Computed values

According to PET-OMat-S (machine-learned potential), cubic Pd4ZrSc (F-43m, No. 216) has a volume of 17.5 Å³/atom. According to DFT (PBEsol), LiAuCuAl (F-43m) has a volume of 13.6 Å³/atom. According to DFT (r2SCAN), monoclinic Zn7HgSeTe7 (Pm, No. 6) has a volume of 28.6 Å³/atom. At the DFT (PBE) level, orthorhombic CoRuMo2Si2 (Pmmm, No. 47) (-2.4% biaxial strain in the (001) plane) shows a volume of 15.1 Å³/atom.